{"formula": "MgPtNiIn", "sg": "F-43m", "case": "at a pressure of 6 GPa", "xc": "PET-OMat-S (machine-learned potential)", "atomic volume [Å³/atom]": 15.3}
{"formula": "Ni4SiGe", "sg": "Pmn21", "xc": "DFT-PBEsol", "atomic volume [Å³/atom]": 11.1}
{"formula": "InBr2I", "sg": "P63/mmc", "xc": "DFT-r2SCAN", "remark": "doubtful: two programs disagree under PBEsol", "atomic volume [Å³/atom]": 47.4}
{"formula": "LiICl2", "sg": "P63/mmc", "case": "at 0.5 GPa", "xc": "rSCAN", "atomic volume [Å³/atom]": 26.5}
{"formula": "CaTiGe2O7", "sg": "C2", "case": "(001)-plane biaxial strain: -0.5%", "xc": "rigid-ion Morse (force field)", "atomic volume [Å³/atom]": 12.6}
{"formula": "TiNi2Pd", "sg": "P4/mmm", "xc": "DFT-PBEsol", "atomic volume [Å³/atom]": 12.4}
{"formula": "Zn6Te5Se", "sg": "C2/m", "xc": "DFT-PBEsol", "atomic volume [Å³/atom]": 22.0}
{"formula": "thortveitite-type Sc2Ge2O7", "sg": "C2/m", "case": "at 3 GPa", "xc": "CHGNet 0.3.0+D3(BJ) (machine-learned potential)", "atomic volume [Å³/atom]": 12.3}
{"formula": "BaAgPTe4", "sg": "I-4", "xc": "SevenNet-0 (machine-learned potential)", "remark": "doubtful: it relaxed to a cell whose proportions differ from the given one's by over 8%", "atomic volume [Å³/atom]": 37.8}
{"formula": "Zr3TiS8", "sg": "R-3m", "case": "at a pressure of 4 GPa", "xc": "r2SCAN+D3(BJ)", "atomic volume [Å³/atom]": 20.5}
{"formula": "Sc2TaCo", "sg": "Imm2", "case": "(010)-plane biaxial strain: -1%", "xc": "DFT-HSE06", "atomic volume [Å³/atom]": 17.9}
{"formula": "Sc2Ti6N", "sg": "Fm-3m", "case": "+1.5% uniaxial strain parallel to [001]", "xc": "DFT-r2SCAN", "atomic volume [Å³/atom]": 16.9}